DFT results

Ag$_{5}$Ba$_{2}$Se$_{6}$Y (C2/m) / r²SCAN+rVV10 / mean energy of the filled selenium 4p states measured from the valence band edge -2.61 eV
S$_{4}$Tl$_{3}$U (Cmmm) / r²SCAN+rVV10 / n(S 3p) per atom summed over filled states 4.4 / mean energy of the filled sulfur 3p states measured from the valence band edge -2.60 eV
Cs$_{3}$Np$_{2}$S$_{6}$U (C2/m) / HSE06 / computed band gap E$_{g}$ 0.6 eV
Au$_{2}$La$_{4}$Pt$_{5}$ (P2/m) / r2SCAN / 11 component of the elastic stiffness tensor in Voigt notation 119 GPa / 12 component of the elastic stiffness tensor in Voigt notation 68.5 GPa / 13 component of the elastic stiffness tensor in Voigt notation 77.3 GPa / 22 component of the elastic stiffness tensor in Voigt notation 137 GPa / 23 component of the elastic stiffness tensor in Voigt notation 84.0 GPa / 33 component of the elastic stiffness tensor in Voigt notation 151 GPa
C$_{10}$H$_{11}$ClN$_{3}$O$_{4}$P (P$\bar{1}$) / r²SCAN+rVV10 / effective electron mass at 2° to the a direction 2.0 m0
FeGe$_{2}$Hf$_{2}$ (C2/m) / r2SCAN / Fe-site μ$_{spin}$ magnitude (incl. SOC) 2.05 Bohr magnetons
C14H20N2O4 (C2/c) / r²SCAN+rVV10 shifted to the HSE06 gap / refractive index at 589 nm in a direction 25° from the a axis 1.56 / n at 589 nm along the indicatrix axis 15° from the crystallographic c axis 1.78 / n$_{b}$(589 nm) 1.98
Ho$_{3}$PaS$_{8}$Tl$_{3}$ (R$\bar{3}$m) / r²SCAN+rVV10 / spacing between the uppermost valence band and the next one of like spin 1.23 eV
Ba$_{2}$CmWO$_{6}$ (C2/m) / r²SCAN+U / electron effective mass at 4° from the normal to the bc plane 0.57 m0 / effective electron mass at 4° to the c direction 1.6 m0 / effective mass of electrons along the crystallographic b axis 1.7 m0
H$_{7}$K$_{4}$O$_{18}$P$_{4}$Ru$_{2}$ (P2$_{1}$/c) / r2SCAN / μ_0M_s 0.081 T
BaMoO$_{4}$ (barium molybdate(VI)) (P2$_{1}$/m) / r2SCAN / ΔE(VB1–VB2) 0.00 eV
Au$_{2}$CaZn$_{3}$ (P6/mmm) / r2SCAN / worst-axis ρ$_{0λ}$ 20.3 ×10⁻¹⁶ Ω m²
TcCl$_{4}$ (technetium(IV) chloride) (Pbca) / r²SCAN+rVV10 shifted to the HSE06 gap / computed absorption onset relative to the band gap 0.03 eV / direct absorption edge (α = 10 μm⁻¹) 3.13 eV / direct-transition absorption coefficient α(589 nm) 0.00 per μm / ideal PCE at 0.5 μm absorber thickness (direct transitions only) 8.2 %
AsNbTi (Pnma) / r2SCAN / mean net atomic charge of Ti from Bader analysis 1.20 e / mean net atomic charge of Nb from Bader analysis 0.41 e / mean net atomic charge of As from Bader analysis -1.61 e
BaCuS$_{4}$U (P2$_{1}$/m) / r2SCAN / U-site μ$_{spin}$ magnitude (incl. SOC) 1.76 Bohr magnetons
MnN$_{3}$U$_{2}$ (Immm) / r2SCAN / bulk elastic modulus 192 GPa
Au$_{2}$Ca$_{3}$Ge$_{4}$ (C2/m) / r2SCAN / interband ε$_{2}$ at 3 eV 11 / interband ε$_{2}$ at 5 eV 6.3
Br$_{6}$CsNaSn (P312), 119Sn Mössbauer resonance / r²SCAN+rVV10 / isomer shift at Sn nuclei (CaSnO$_{3}$ or SnO$_{2}$ standard) 1.02 mm/s / quadrupole splitting (QS) at the Sn site 0.04 mm/s / electric field gradient V$_{zz}$ at Sn -0.45 ×10²¹ V/m² / tin electric field gradient (EFG) asymmetry parameter 0.00
NiPt2Zn4 (R-3m) / r2SCAN / volume per atom 15 A^3/atom
NbO$_{5}$Sb (C2/c) / r2SCAN / n(Nb 4d) per atom summed over filled states 2.5 / mean energy of the filled niobium 4d states measured from the valence band edge -3.99 eV / n(Sb 5s) per atom summed over filled states 0.6 / mean energy of the filled antimony 5s states measured from the valence band edge -8.68 eV / n(Sb 5p) per atom summed over filled states 1.0 / mean energy of the filled antimony 5p states measured from the valence band edge -5.37 eV
Ga$_{3}$Ir$_{4}$TaY$_{2}$ (P$\bar{4}$m2) / r2SCAN / n(Y 4d) per atom summed over filled states 1.9 / yttrium 4d band centre (filled states only, Fermi level at zero) -2.79 eV / n(Ta 5d) per atom summed over filled states 3.8 / tantalum 5d band centre (filled states only, Fermi level at zero) -3.08 eV / n(Ir 5d) per atom summed over filled states 8.0 / iridium 5d band centre (filled states only, Fermi level at zero) -2.95 eV
BaLaNbO$_{6}$Zn (P1) / r²SCAN + SOC / spin splitting of the valence band 3 meV / valence-band spin-splitting coefficient α 0.12 eV Å / conduction-band spin splitting 20 meV
ScMgInGa (Pmmm) / r2SCAN (remark: metallic, and in good metals electrons carry most of the heat) / κ$_{e}$ (Wiedemann–Franz, 300 K) 78 W/(m K) / bulk-to-shear modulus ratio 1.32 / longitudinal speed of sound 5.10 km s⁻¹ / shear wave velocity 3.13 km s⁻¹ / average sound velocity 3.46 km s⁻¹ / T$_{D}$ 380 K / minimum lattice contribution to the thermal conductivity 0.86 W/(m K)
Cs$_{4}$F$_{10}$Mg$_{3}$ (Cmce) / r2SCAN / ΔE(VB1–VB2) 0.00 eV